With r2SCAN meta-GGA, we obtain for Sn_In + H near the interface of amorphous HfO2 on amorphous In2O3 (within non-crystalline In2O3, 6.6 Å from interface no. 1) (remark: one site in one model; not checked against measurements) a binding energy (positive if bound) relative to interstitial H 4.9 Å into the amorphous In2O3 (Fermi level at the VBM of amorphous In2O3) of 0.03 eV, a binding energy (positive if bound) relative to interstitial H 4.9 Å into the amorphous In2O3 (Fermi level at mid-gap of amorphous In2O3) of 0.03 eV and a binding energy (positive if bound) relative to interstitial H 4.9 Å into the amorphous In2O3 (Fermi level at the CBM of amorphous In2O3) of 0.04 eV.